crystal & symmetry & system & functional & bulk resistivity × MFP, c direction [10⁻¹⁶ Ω m²] \\
\hline
tetragonal AgCuZr & P4/nmm & - & DFT-r2SCAN & 16.38 \\
hexagonal B4TiY & P6/mmm & in the YZrB4 lattice & DFT-r2SCAN & 15.03 \\
tetragonal GeMo2SiTi2 & P4mm & in the Ti2V2GeSi lattice & DFT-PBEsol & 18.79 \\
hexagonal B4CaV & P6/mmm & - & DFT-r2SCAN & 19.45 \\